First-principles data

According to HISS, ordered MgMnSi0.75Ge0.25 (space group No. 107) (remark: not the ground state) has a calculated electronic band gap of 0.00 eV.

At the PET-OMat-S (machine-learned potential) level, Ta5Ru3 (space group Cmmm) shows a softest optical mode frequency at q = 0 (negative if unstable) of 100.5 cm-1.